First-principles data

Crystal; Symmetry; Functional; Magnetization M [μB/atom]
NbBeGa2; I4/mmm; r2SCAN meta-GGA; 0.0